Calculated properties

| crystal | space group | system | theory | remark | result |
|---|---|---|---|---|---|
| K2TlBi2F10 | Pmmm | (010) surface | r2SCAN meta-GGA | may be polar | surface energy 0.66 J/m² |
| Y2PaRh2 | C2/c | - | r2SCAN meta-GGA | the magnetic order is undecided | total magnetic moment per atom 0.05 Bohr magnetons per atom |